Calculated properties

CsNaMgSe₂ (I4̄m2, No. 119) / DFT (PBEsol) / bulk modulus B_0: 21 GPa
VTa₃Nb₂C₆ (P3m1, No. 156) / MACE-MPA-0 (machine-learned potential) / bulk modulus B_0: 340 GPa
Ca₂AgY (P4mm, No. 99) / DFT (PBEsol) / bulk modulus B_0: 31 GPa
Nb₄Mo₃Ru (Pmmm, No. 47) / HSE06 hybrid DFT / bulk modulus B_0: 243 GPa
ordered In₀.₈Al₀.₂N (I4̄m2, No. 119) / DFT (PBEsol) / bulk modulus B_0: 147 GPa
BePbPAs (I2₁2₁2₁, No. 24) / r2SCAN meta-GGA / bulk modulus B_0: 65 GPa
Sc6Al2O (Fm-3m) / SevenNet-0 (machine-learned potential) / bulk modulus B_0: 100 GPa
CaRuPtSi₂ (I4̄m2, No. 119) / MACE-MPA-0 (machine-learned potential) / bulk modulus B_0: 123 GPa
Ta₂NbSi₂ (P4/mbm, No. 127) / DFT (PBEsol) / bulk modulus B_0: 217 GPa
Ca₂ScWS₃O₃ (P1, No. 1) / PET-OMAD-S (machine-learned potential) / bulk modulus B_0: 73 GPa
ThCdNAs (R3̄m, No. 166) / DFT (PBEsol) / bulk modulus B_0: 98 GPa
Ba2TiPtO6 (Fm-3m) / PET-OMat-S (machine-learned potential) / bulk modulus B_0: 157 GPa
ordered Zr₄Al₀.₅Ga₀.₅ (P4/m, No. 83) / HSE06 hybrid DFT / bulk modulus B_0: 95 GPa
CoNi₃Mn₂ (P3m1, No. 156) / MACE-MPA-0 (machine-learned potential) / bulk modulus B_0: 173 GPa
Ga₃AlPBi₃ (Pmm2, No. 25) / HSE06 hybrid DFT / bulk modulus B_0: 51 GPa
VWNbRu (F4̄3m, No. 216) / DFT (PBEsol) / bulk modulus B_0: 261 GPa